At the RPBE//r2SCAN+rVV10 level, the etch step (*N)SiF3 + H2S(g) → *NH + SiF3(SH)(g) (H2S breaking the last Si-N back bond; once the site has reacted with 2 HF; the site also has a dative bond) on (0001) surface of β-Si3N4 terminated by NH2 (6.0 nm⁻²) and NH (6.0 nm⁻²) (simulation box with 1.50 nm² in-plane area) (remark: r2SCAN+rVV10 missed its lab check on barriers; other bonds change too; the reference surface relaxed to a lower form) shows an activation barrier (from the adsorbed state) of 1.46 eV, a transition-state energy (relative to the separated reactants) of 1.49 eV, a reverse barrier (from the adsorbed products) of 1.60 eV and an overall barrier (largest rise from any state to a later one, desorption included) of 1.49 eV. According to RPBE on rescaled r2SCAN geometries, an isolated [10-10] nanowire with a diameter of 0.77 nm, made of hexagonal Re (space group P63/mmc, No. 194) (15 atoms per unit cell) has a density of states at the Fermi level of 1.00 states/(eV atom). At the RPBE on rescaled r2SCAN geometries level, an isolated [001] nanowire with a diameter of 0.48 nm, made of orthorhombic titanium silicide (TiSi) (space group Pnma, No. 62) (6 atoms per unit cell, composition Ti3Si3, T = 300 K, transport along the wire axis) (remark: not checked against measurements; partly reconstructed from the ideal cut; functionals differ widely on its moments; very sensitive to the Fermi level; another spin state competes) shows a share of the ballistic conductance in the majority spin channel of 51 %. According to LAK on r2SCAN geometries, an In atom (bonded to 6 O; 2.54 Å from the defect) at interstitial H (charge +1; as a hydroxyl; nearest metals In at 2.5 Å, In at 2.6 Å, In at 2.8 Å, Ga at 2.9 Å and In at 3.0 Å) in amorphous In-Ga oxide (In:Ga = 2:1) (remark: such values missed their lab check, which had only other elements; a learned potential made the glass; includes a lasting rearrangement of the glass; the sign means little, as η is near 1) has a quadrupole coupling C_Q of ¹¹⁵In of -112 MHz. According to rev-vdW-DF2, the reaction Co(iPr-dad)2* → Co(iPr-dad)* + iPr-dad* on Co/Si-terminated CoSi(100) precovered with 2.6 CH3 per nm² (1.56 nm² cell, iPr-dad: 1,4-diisopropyl-1,4-diazabutadiene) (remark: this method missed its lab check on clean surfaces' barriers; the program warned about an electronic state; no saddle, and the path may rise further) has an energy of the proposed path's top above the adsorbed reactant of 1.73 eV. According to HSE06 ΔSCF on r2SCAN+rVV10 geometries, a C atom (in CH4GaO; bonded to 3 H and Ga) of the adsorbed product of the step O-GaMe2* + H2O → O-GaMe(OH)* + CH4 (earlier: GaMe3 binds at O-H and loses Me as CH4) on hydroxylated rutile SnO2(110) with surface densities of 4.7 terminal and 4.7 bridging OH per nm² (adsorbed at a surface density of 0.78 × 10¹⁴ per cm²) (remark: not checked against measurements; the product may have lower forms) has a core-level C 1s binding-energy shift (relative to C bonded to 3 H and Ga in gaseous GaMe3) of -0.22 eV. According to r²SCAN, an O atom (bonded to 2 Ga and 2 Zn; 3.16 Å from the defect) at an O vacancy holding one H (charge +1; as H on metal; the missing O was bonded to 3 Ga; nearest metals Ga at 1.7 Å, Ga at 2.1 Å, Ga at 3.0 Å, Ga at 3.0 Å and Zn at 3.1 Å) in amorphous Ga-Zn oxide (Ga:Zn = 2:1) (remark: not checked against measurements; a learned potential made the glass; without the cell's charged background, about 0.2 eV higher per unit of positive charge; with the core hole its sign may differ) has an initial-state O 1s binding-energy shift (relative to its element's mean in the defect-free film) of -0.02 eV and an initial-state O 1s binding-energy shift (relative to the same atom without the defect) of 0.07 eV. According to GGA-PBEsol, the band of the bend of OH bonded to Si (mixed with the Si-O stretch of OH bonded to Si; the lower in wavenumber of 2 such; 2 modes per cell) at the reacting site after the step O-H* + SiMe3Cl → O-SiMe3* + HCl on amorphous SiO2 with 4.1 OH per nm² (1.5 nm² cell) (remark: not checked against measurements; one small patch, and a learned potential made the glass; the product may have lower forms) has an infrared intensity (per cell, field normal to the surface) of 77 km/mol. According to r²SCAN, an O atom (bonded to 3 In and 1 Ga; 3.27 Å from the defect) at an O vacancy (charge +2; the missing O was bonded to 1 In and 2 Ga; nearest metals In at 2.4 Å, Ga at 2.5 Å, Ga at 2.6 Å, Ga at 2.8 Å and Ga at 3.2 Å) in amorphous oxide of In and Ga in the atomic ratio 1:2 (remark: not checked against measurements; a learned potential made the glass; includes a lasting rearrangement of the glass; without the cell's charged background, about 0.2 eV higher per unit of positive charge; with the core hole its sign may differ) has an initial-state O 1s binding-energy shift (relative to its element's mean in the defect-free film) of -0.31 eV and an initial-state O 1s binding-energy shift (relative to the same atom without the defect) of -0.09 eV. At the r2SCAN ΔSCF level, the nearest metal to an H on metal at an O vacancy holding two H (charge 0) in amorphous In-Ga-Zn oxide (In:Ga:Zn = 2:1:3) (remark: not checked against measurements; a learned potential made the glass) shows a core-level Zn 2p binding-energy shift (relative to its element's mean in the defect-free film, mean over 6 sites where that is Zn) of 0.27 eV, a core-level Zn 2p binding-energy shift (relative to its element's mean in the defect-free film, lowest of 6 sites where that is Zn) of -0.16 eV, a core-level Zn 2p binding-energy shift (relative to its element's mean in the defect-free film, highest of 6 sites where that is Zn) of 1.02 eV and a scatter (1σ) of the core-level Zn 2p binding-energy shift (over 6 sites where that is Zn) of 0.48 eV. According to r2SCAN molecular dynamics, the recoil ejection of Br from the surface of clean amorphous InGaZnO4 after addition of HBr at 3.4 nm⁻² (outermost Br atom with 1 Br-In bond to the surface, 4.614 eV recoil along the outward surface normal, 1.16 nm² cell, 0 K, single trajectory) (remark: the fragment may still share charge with the slab where its flight was stopped; a learned potential made the glass) has a kinetic energy of the Br along the normal (at 16.3 fs) of 4.10 eV, a kinetic energy of the Br along the normal (at 32.8 fs) of 3.32 eV, a kinetic energy of the Br along the normal (at 50.8 fs) of 2.61 eV, a kinetic energy of the Br along the normal (at 73.3 fs) of 1.96 eV, a kinetic energy of the Br along the normal (at 97.3 fs) of 1.50 eV and a kinetic energy of the Br along the normal (at 124.3 fs) of 1.17 eV. According to r2SCAN on r2SCAN+rVV10 geometries, one H2O molecule in non-crystalline MgAl2O4 (remark: not checked against measurements; a learned potential made the glass; for the intact gas, which may also react with the glass) has a solution energy at the lowest site (from the free gas, negative if bound, median over 5 cells) of -0.39 eV. At the optB88-vdW//rev-vdW-DF2 level, the reaction RuCl2(CO)3* + AlH2* → RuCl(CO)3* + AlH2Cl* on Al/Ru-terminated RuAl(110) (remark: the same calculation in rev-vdW-DF2 missed its lab check) shows an activation barrier from the separately adsorbed reactants of 0.76 eV. According to RPBE on r2SCAN geometries, In migration by the vacancy mechanism in Mo3Si (space group Pm-3n) (on Mo's site, paired with a vacancy of Mo) (remark: the same calculation in r2SCAN missed its lab check; an upper bound) has an activation energy of diffusion at a fixed vacancy concentration of 1.64 eV. According to r2SCAN on r2SCAN+rVV10 geometries, a Ti atom (bonded to 4 F, and to 2 O of the surface) of intact adsorbed TiF4 on amorphous HfO2 with 6.7 OH groups/nm² (adsorbed at a surface density of 0.84 × 10¹⁴ per cm²) (remark: one small patch, and a learned potential made the glass; partly dissociated, with a bond stretched by over 18%; a bond of the surface opens) has a Bader charge of Ti (ground state) of 2.45 e. According to r2SCAN+rVV10 on rescaled r2SCAN geometries, Cl bound to the Al vacancy in cubic Pt-Al compound PtAl2 (space group Fm-3m, No. 225) (Cl adjacent to 4 Pt and 6 Al) (remark: not checked against measurements; the lowest interstitial has a host atom off its site, which may take a high barrier to reach; in the undisturbed crystal it would dissolve less, bind to vacancies much more strongly and perhaps move faster) has a binding energy of interstitial Cl to the vacancy (positive if they attract, without zero-point energy) of 0.67 eV and a binding energy of interstitial Cl to the vacancy (positive if they attract, with zero-point energy from r2SCAN) of 0.67 eV.